Simulation summary

V₂RhIn₅Zn₄O₁₈ (C2/m, monoclinic)
functional: HSE06
ΔEf: -1.72 eV per atom

Pd5CdS (P4/mmm)
functional: r2SCAN
B0: 154 GPa